Simulation summary

Y2RuO6 (P2_1/c), 99Ru Mössbauer effect / DFT-r2SCAN / isomer shift against Ru metal (Ru) 0.35 mm/s / quadrupole coupling (Ru) -0.61 mm/s / field gradient Vzz (Ru) -7.90 ×10²¹ V/m² / field gradient's asymmetry (Ru) 0.67
Ce2AgS4 (Fdd2) / DFT-r2SCAN / formation energy -1.79 eV/atom
Cu2Au8Ga (C2/m) / DFT-r2SCAN / permittivity at 633 nm (ε1) -12 / permittivity at 633 nm (ε2) 8.3
BaRu6O12 (P4/n) / DFT-r2SCAN / mean Bader basin volume (Ba) 24.9 Å³ / mean Bader basin volume (Ru) 11.2 Å³ / mean Bader basin volume (O) 11.4 Å³
WMo2Te2Se4 (P3m1) / r2SCAN+rVV10 shifted to the HSE06 gap / calculated onset above band gap 0.70 eV / onset of direct absorption at 10 per μm 1.70 eV / direct absorption at 589 nm 25 per μm / efficiency of an ideal solar cell 0.5 μm thick by direct absorption 14.5 %
NaSi2N3 (Cmc21) / DFT-r2SCAN / elastic constant (C11) 461 GPa / elastic constant (C12) 133 GPa / elastic constant (C13) 71.2 GPa / elastic constant (C22) 358 GPa / elastic constant (C23) 93.7 GPa / elastic constant (C33) 398 GPa
CsPbInF6 (Imma) / DFT-r2SCAN / calculated least direct gap 4.17 eV / calculated band gap with spin-orbit coupling 3.93 eV
Pd3Au2Sn8 (Cmmm) / DFT-r2SCAN / absorption of a small sphere in water (400 to 700 nm) 17 μm²/μm³ / absorption of a small sphere in water (700 to 1350 nm) 2.3 μm²/μm³
Sr3Pt5In6 (Pmmn) / DFT-r2SCAN / resistivity times mean free path along worst axis 46.9 ×10⁻¹⁶ Ω m²
W2FeNi6 (C2/m) / DFT-r2SCAN / nearest neighbours (W–Ni) 2.49 Å / nearest neighbours (W–Fe) 2.50 Å / nearest neighbours (Ni–Ni) 2.52 Å
Sr3Y3ScSe8 (R-3m) / r2SCAN+rVV10 / nearest neighbours (Sc–Se) 2.79 Å / nearest neighbours (Y–Se) 2.87 Å / nearest neighbours (Sr–Se) 3.03 Å
AgGaPoSe (I212121) / DFT-HSE06 / calculated least direct gap 0.71 eV / calculated band gap with spin-orbit coupling 0.19 eV / calculated least direct gap with spin-orbit coupling 0.19 eV
Ca2LaPaN4 (P2/m) / r2SCAN shifted to the HSE06 gap / refractive index at 589 nm (perpendicular to the bc plane) 2.64 / refractive index at 589 nm (along b) 2.86 / refractive index at 589 nm (along c) 2.87
SrLaVO4 (I4mm) / r2SCAN+U / bulk over shear modulus 1.82 / longitudinal sound speed 6.66 km/s / transverse sound speed 3.75 km/s / mean sound speed 4.17 km/s / Debye temperature 521 K / minimum lattice thermal conductivity 1.4 W/(m K)
ordered CaHf0.5Zr0.5N2 (P2/m) / DFT-r2SCAN / elastic constant (C44) 120 GPa / elastic constant (C55) 119 GPa / elastic constant (C66) 150 GPa / elastic constant (C15) -2.6 GPa / elastic constant (C25) 2.7 GPa / elastic constant (C35) 0.0 GPa
Na2InAsTe4 (P2/m) / r2SCAN+rVV10 / energy above hull 44 meV/atom / cohesive energy 2.80 eV/atom / density 5.36 g/cm³ / formation energy with spin-orbit coupling -0.547 eV/atom